According to DFT (PBEsol), chalcopyrite copper aluminium diselenide in I4̄2d has a mass density of 4.834 g/cc, a ⟨dNN⟩ of 2.398 Å, a lattice constant a of 5.562 Å, a cell length c of 11.04 Å and an average distance from Al to its 4 nearest neighbors of 2.410 Å. In the lab, it shows a density of 4.7 g/cm³ (chalcopyrite) and a = 5.602, c = 10.95 Å (chalcopyrite).
At the DFT (PBEsol) level, BeWO₄ (beryllium tungstate) in F4̄3m shows a mass density of 3.546 g/cc, a ⟨dNN⟩ of 1.642 Å, a lattice constant a of 7.836 Å and an average W-site bond length (4 nearest neighbors) of 1.778 Å.